DFT results

When the reaction Rh(cyclo[CCHCHCHCH])* → Rh* + cyclo[CCHCHCHCH]* on Rh(111) is calculated with harmonic transition-state theory on optB88-vdW//rev-vdW-DF2 (remark: the same calculation in rev-vdW-DF2 missed its lab check on barriers; an adsorbate's ring lies on the surface, and has nearly left its metal), the log10 k$_{fwd}$ (s⁻¹) at 200 °C is 3.6, the log10 k$_{fwd}$ (s⁻¹) at 300 °C is 5.2 and the log10 k$_{fwd}$ (s⁻¹) at 400 °C is 6.4.

We ran harmonic transition-state theory on r2SCAN+rVV10//rev-vdW-DF2 on CFO* → CF* + O* on Ir(100) (remark: the same calculation in rev-vdW-DF2 missed its lab check on barriers) and found that its log10 k$_{fwd}$ (s⁻¹) at 200 °C is 4.5, its log10 k$_{fwd}$ (s⁻¹) at 300 °C is 5.9, its log10 k$_{fwd}$ (s⁻¹) at 400 °C is 6.8 and its log10 of the reverse rate coefficient in s⁻¹ per surface site at 300 °C, for unit coverages of the reacting species is 5.0.

We ran harmonic transition-state theory on RPBE//rev-vdW-DF2 on the ALD surface step CH$_3$OH* + O* → CH$_3$O* + OH* on Ru(0001) with 5.9 nm⁻² of preadsorbed O (supercell area of 1.02 nm²) and found that its common logarithm of the rate constant of the forward reaction in s⁻¹ per site, at 200 °C and unit coverages is 9.0, its common logarithm of the rate constant of the forward reaction in s⁻¹ per site, at 300 °C and unit coverages is 9.8, its common logarithm of the rate constant of the forward reaction in s⁻¹ per site, at 400 °C and unit coverages is 10.3 and its log10 of the reverse rate coefficient in s⁻¹ per surface site at 300 °C, for unit coverages of the reacting species is 13.1.